Calculated properties

Formula; Symmetry; System; Theory; Remark; Result
Ni6MnO8; Cmmm; -; r2SCAN+U; -; calculated band gap 1.30 eV
TiRh; P4/mmm; -; r2SCAN+rVV10; the magnetic order is undecided; "largest atomic moment 0.26 μB; magnetisation 0.00 T; size of the spin polarisation at Fermi level 0.00 %; lead of parallel spins over the best other order -1.6 meV per magnetic atom"
MnGa2F6; C2/c; (010) surface; r²SCAN; -; ionization potential 6.12 eV
Ti2SiN; #194; (10-10)-oriented surface, slab: large; RPBE; -; adsorption energy of F by RPBE -1.661 eV